Computed values

We ran HSE06 on a defect pair of a substitutional phosphorus impurity at the nitrogen site and a missing nitrogen atom in alpha-GaN (energetically preferred configuration in each charge state) (remark: not checked against measurements) and found that its algebraically smallest eigenvalue of Pij, the elastic dipole tensor, in the -1 charge state with EF at the valence-band edge (positive if the crystal expands) is 5.5 eV, its intermediate principal value of the elastic dipole tensor (positive = expansive) for charge state -1, Fermi level at the VBM is 12.1 eV and its maximum principal elastic dipole, charge -1, EF − E_VBM = 0 (positive for expansion) is 29.7 eV.

When SrPtIn2 in Cmcm (r2SCAN structure, axes a < c < b) is calculated with r²SCAN+SOC, the resistivity–mean free path product for transport along a, constant-λ approximation is 18.8 ×10⁻¹⁶ Ω m², the ρλ along the b axis at constant λ is 28.3 ×10⁻¹⁶ Ω m², the (ρ₀λ)_c, constant mean free path is 17.1 ×10⁻¹⁶ Ω m² and the ρλ (constant λ, from direction-averaged σ) is 20.4 ×10⁻¹⁶ Ω m².

When P21/c HfO₂ with 6.25% of the cations replaced by Ni, charge-balanced by O vacancies at 3.12% site concentration (cell and ions relaxed to zero stress, single Hf₃₀Ni₂O₆₂ SQS cell) is calculated with r²SCAN (remark: not checked against measurements), the short lattice constant of the pseudocubic cell is 5.119 Å, the intermediate axis length of the pseudocubic unit cell is 5.160 Å and the largest pseudocubic lattice parameter is 5.296 Å.

We ran DD-PBE0 on HSE06 geometries on a defect pair of a substitutional fluorine impurity at the oxygen site and a hydrogen interstitial in quartz (SiO₂) in P3₂21 (charge -1, spin 1/2, about C1 symmetry, nucleus: Si with 3 O at 1.64 to 1.66 Å, 1 H at 1.82 Å and 1 Si at 2.58 Å, with the most spin) (remark: this charge is never the stable one) and found that its Voronoi atomic spin population ρ is 0.407 electrons.

When As in place of one Si atom 0.6 Å below the Si-terminated C54-TiSi2(111) surface (axes a < b < c) is calculated with RPBE on rescaled rev-vdW-DF2 geometries (remark: the same calculation in rev-vdW-DF2 missed its lab check on pure metals; the clean surface is partly reconstructed), the energy change on replacing one silicon atom with arsenic drawn from gaseous AsH₃ less 3/2 H₂, the removed atom going to solid silicon is -0.93 eV and the ΔE_seg (this site minus the equivalent site at 4.4 Å depth) is -0.76 eV.

When interstitial N₂ in amorphous Ga-Zn-O (Ga:Zn = 5:1) (site next to a void, relaxing at q = 0 to an N₂ molecule with no N–metal bonds, Fermi level at the CBM, referenced to gas-phase N₂) is calculated with HSE06 (remark: a learned potential made the glass; not checked against measurements; without dispersion; one site in one model), the E^f (q = 0) is 1.27 eV.

We ran LAK ΔSCF on r²SCAN geometries on an In atom (with a share of the trapped electrons; neighbours O at 2.12, 2.15, 2.26 and 2.29 Å; nearest metal Zn at 2.99 Å; 2.86 Å from the defect) at interstitial H (charge -1; as a hydroxyl; nearest metals Zn at 2.6 Å, Zn at 2.7 Å, In at 2.7 Å, In at 2.9 Å and Zn at 3.4 Å) in amorphous InGaZnO₄ (remark: not checked against measurements; a learned potential made the glass; it may ionize in a larger cell; metals trap two of the electrons, and in HSE06 such forms are almost never as stable as charge +1; without the cell's charged background, about 0.2 eV higher per unit of positive charge) and found that its indium 3d core-level binding energy minus its mean value in the film without defects is -0.79 eV.

When the second transition state in the aqueous cleavage of the Si-Si bond of Si(OH)3-SiH3 (a cluster model of silicon) by F⁻ with NH4⁺ (3 further explicit waters, etchant at 1 mol/L, its parts already together, associative path; at this point: Si-Si breaks) is calculated with B3LYP-D4/C-PCM, the r(Si–Si_leaving) is 3.138 Å and the absolute value of the imaginary frequency is 131 1/cm.